Simulation summary

Q: What does G0W0 from r2SCAN give for ZrSnS3 (Pnma)?
A: The Nv*K* (electrons, G_0W_0) is 4, the smallest principal electron effective mass (G₀W₀) is 0.29 m0, the maximum eigenvalue of the G0W0 electron effective mass tensor is 5.06 m0, the assured G₀W₀ conduction-band complexity factor is 4 and the assured m*_DOS,e (G₀W₀) is 1.90 m0.

Q: What does G0W0 from r2SCAN give for BaSiN2 (No. 64)?
A: The Nv*K* (electrons, G_0W_0) is 3.9, the smallest principal electron effective mass (G₀W₀) is 0.70 m0, the maximum eigenvalue of the G0W0 electron effective mass tensor is 1.14 m0, the assured G₀W₀ conduction-band complexity factor is 3.9 and the assured m*_DOS,e (G₀W₀) is 2.32 m0.

Task: estimate the G0W0 from r2SCAN result for RbAg2AsO4 (No. 121).
Answer: Nv*K* (electrons, G_0W_0) 1, smallest principal electron effective mass (G₀W₀) 0.29 m0, maximum eigenvalue of the G0W0 electron effective mass tensor 0.33 m0, assured G₀W₀ conduction-band complexity factor 1 and assured m*_DOS,e (G₀W₀) 0.29 m0

Task: estimate the G0W0 from r2SCAN result for Sc2TiO5 (No. 36).
Answer: Nv*K* (electrons, G_0W_0) 3, smallest principal electron effective mass (G₀W₀) 1.33 m0, maximum eigenvalue of the G0W0 electron effective mass tensor 26.36 m0, assured G₀W₀ conduction-band complexity factor 3 and assured m*_DOS,e (G₀W₀) 5.88 m0

Q: What does G0W0 from r2SCAN give for La2TiO5 (No. 62)?
A: The Nv*K* (electrons, G_0W_0) is 1.6, the maximum eigenvalue of the G0W0 electron effective mass tensor is 26.96 m0, the assured G₀W₀ conduction-band complexity factor is 1.6 and the assured m*_DOS,e (G₀W₀) is 4.88 m0.

Task: estimate the G0W0 from r2SCAN result for BiInTe (Pnma).
Answer: Nv*K* (electrons, G_0W_0) 2.7, smallest principal electron effective mass (G₀W₀) 0.12 m0, maximum eigenvalue of the G0W0 electron effective mass tensor 0.87 m0, assured G₀W₀ conduction-band complexity factor 2.7 and assured m*_DOS,e (G₀W₀) 0.38 m0

Task: estimate the G0W0 from r2SCAN result for GaSbSe3 (Pnma).
Answer: Nv*K* (electrons, G_0W_0) 1, smallest principal electron effective mass (G₀W₀) 0.40 m0, maximum eigenvalue of the G0W0 electron effective mass tensor 1.00 m0, assured G₀W₀ conduction-band complexity factor 1 and assured m*_DOS,e (G₀W₀) 0.51 m0

Task: estimate the G0W0 from r2SCAN result for CsTeSe3 (No. 14).
Answer: Nv*K* (electrons, G_0W_0) 2.7, smallest principal electron effective mass (G₀W₀) 0.31 m0, maximum eigenvalue of the G0W0 electron effective mass tensor 2.23 m0, assured G₀W₀ conduction-band complexity factor 2.7 and assured m*_DOS,e (G₀W₀) 1.07 m0

Q: What does G0W0 from r2SCAN give for SiSe (No. 36)?
A: The Nv*K* (electrons, G_0W_0) is 2.1, the smallest principal electron effective mass (G₀W₀) is 0.19 m0, the maximum eigenvalue of the G0W0 electron effective mass tensor is 3.38 m0, the assured G₀W₀ conduction-band complexity factor is 2.1 and the assured m*_DOS,e (G₀W₀) is 0.67 m0.

Task: estimate the G0W0 from r2SCAN result for Sr4Nb2O9 (No. 176).
Answer: Nv*K* (electrons, G_0W_0) 0.8, smallest principal electron effective mass (G₀W₀) 1.98 m0, maximum eigenvalue of the G0W0 electron effective mass tensor 3.51 m0, assured G₀W₀ conduction-band complexity factor 0.8 and assured m*_DOS,e (G₀W₀) 1.97 m0

Q: What does G0W0 from r2SCAN give for AgCd2AlTe4 (No. 121)?
A: The Nv*K* (electrons, G_0W_0) is 0.9, the smallest principal electron effective mass (G₀W₀) is 0.12 m0, the maximum eigenvalue of the G0W0 electron effective mass tensor is 0.13 m0, the assured G₀W₀ conduction-band complexity factor is 0.9 and the assured m*_DOS,e (G₀W₀) is 0.12 m0.

Task: estimate the G0W0 from r2SCAN result for Ag3SbS4 (No. 31).
Answer: Nv*K* (electrons, G_0W_0) 0.9, smallest principal electron effective mass (G₀W₀) 0.16 m0, maximum eigenvalue of the G0W0 electron effective mass tensor 0.17 m0, assured G₀W₀ conduction-band complexity factor 0.9 and assured m*_DOS,e (G₀W₀) 0.16 m0

Q: What does G0W0 from r2SCAN give for Zn5TeSe4 (No. 119)?
A: The Nv*K* (electrons, G_0W_0) is 0.9, the smallest principal electron effective mass (G₀W₀) is 0.14 m0, the maximum eigenvalue of the G0W0 electron effective mass tensor is 0.14 m0, the assured G₀W₀ conduction-band complexity factor is 0.9 and the assured m*_DOS,e (G₀W₀) is 0.14 m0.

Q: What does G0W0 from r2SCAN give for Zn2GeSiP4 (No. 82)?
A: The Nv*K* (electrons, G_0W_0) is 1.6, the smallest principal electron effective mass (G₀W₀) is 0.44 m0, the maximum eigenvalue of the G0W0 electron effective mass tensor is 0.98 m0, the assured G₀W₀ conduction-band complexity factor is 1.6 and the assured m*_DOS,e (G₀W₀) is 0.97 m0.

Q: What does G0W0 from r2SCAN give for TiNb3O6 (R-3)?
A: The Nv*K* (electrons, G_0W_0) is 2.6, the smallest principal electron effective mass (G₀W₀) is 2.92 m0, the maximum eigenvalue of the G0W0 electron effective mass tensor is 3.98 m0, the assured G₀W₀ conduction-band complexity factor is 2.6 and the assured m*_DOS,e (G₀W₀) is 5.30 m0.